First-principles data

compound, case, method, remark, magnitude of the electrostatic potential step across a lone α-In2Se3 layer on this lattice [V], monolayer C11^2D [N/m], monolayer C12^2D [N/m]
two-quintuple-layer α-In2Se3 slab (tetrahedral sides adjoining the van der Waals gap) during interlayer slip from AcBbA-BcCaB to AcBbA-CaAbC, "εxx = εyy = -4%, atomic planes listed from the bottom, A/B/C for anions and a/b/c for cations", r2SCAN+rVV10, not checked against measurements, 1.411, 96.7, 43.3